Calculated properties

r2SCAN shifted to the HSE06 gap gives RbCuMnSe$_2$ (I-4m2) an ordinary index n$_o$ at 589 nm (E ⊥ c) of 2.65 and an index of refraction along c at a wavelength of 589 nm of 2.43. r2SCAN+rVV10 shifted to the HSE06 gap gives K$_2$GeP$_2$ (Ibam) an index of refraction for a-polarized light (589 nm) of 2.43, a n$_b$(589 nm) of 2.55 and an index of refraction along c at a wavelength of 589 nm of 2.93. r2SCAN+rVV10 shifted to the HSE06 gap predicts that Rb$_2$Mg$_3$S$_4$ (Ibam) has an index of refraction for a-polarized light (589 nm) of 1.98, a n$_b$(589 nm) of 1.97 and an index of refraction along c at a wavelength of 589 nm of 1.97. r2SCAN shifted to the HSE06 gap gives SrCaPb (Pnma) an index of refraction for a-polarized light (589 nm) of 3.64, a n$_b$(589 nm) of 3.46 and an index of refraction along c at a wavelength of 589 nm of 4.14.